Computed values

Li2TiMoO6 (R3), biaxially strained by -1.5% in the (11-20) plane by PET-OMAD-S+D3(BJ) (machine-learned potential) => energy relative to the unstrained cell 3.609 meV/atom, mean in-plane stress, positive in tension -4.062 GPa
2H-aluminum nitride, -0.8% [11-20] uniaxial strain by MEAM (force field) => energy relative to the unstrained cell 0.401 meV/atom, uniaxial stress, positive in tension -1.579 GPa
Ge5Si (P-3m1), biaxially strained by -2% in the (0001) plane by Tersoff (force field) => energy relative to the unstrained cell 10.90 meV/atom, mean in-plane stress, positive in tension -4.054 GPa
SnGeBi4Se8, 2D slab, biaxially strained in plane by -1.2% by DFT-PBEsol => energy relative to the unstrained cell 2.275 meV/atom, mean in-plane stress, positive in tension -1.320 N/m
Cs2O6IBr (Cm), ε_biax = -3% in the (001) plane, all other strains zero by DFT-PBEsol => energy relative to the unstrained cell 7.133 meV/atom, mean in-plane stress, positive in tension -1.826 GPa
TiTa4NbC6 (P3m1), +1.6% [0001] uniaxial strain by PET-OMat-S (machine-learned potential) => energy relative to the unstrained cell 3.298 meV/atom, uniaxial stress, positive in tension 5.957 GPa
ordered Hf0.25Zr0.75O2 (P-4m2), ε_biax = -4.5% in the (001) plane, all other strains zero by PET-OMAD-S (machine-learned potential) => energy relative to the unstrained cell 90.17 meV/atom, mean in-plane stress, positive in tension -32.42 GPa
cubic perovskite RbZnF3 (Pm-3m), +2.25% shear strain between [110] and [001] by SevenNet-0 (machine-learned potential) => energy relative to the unstrained cell 0.766 meV/atom, shear stress 0.742 GPa
t-hafnium oxide, +0.5% [001] uniaxial strain by PET-OMat-S (machine-learned potential) => energy relative to the unstrained cell 0.242 meV/atom, uniaxial stress, positive in tension 1.319 GPa
GaAlO3 (P21), +1.5% strain along [100], no Poisson relaxation by PET-MAD-S 1.6 (machine-learned potential) => energy relative to the unstrained cell 1.144 meV/atom, uniaxial stress, positive in tension 1.795 GPa
RuCo3Si8 (R-3m), biaxially strained by -1.2% in the (0001) plane by SevenNet-0 (machine-learned potential) => energy relative to the unstrained cell 1.247 meV/atom, mean in-plane stress, positive in tension -1.287 GPa
WMoSe2Te2 (P3m1), under +2.25% shear between [11-20] and [0001] by SevenNet-0+D3(BJ) (machine-learned potential) => energy relative to the unstrained cell 0.380 meV/atom, shear stress 0.233 GPa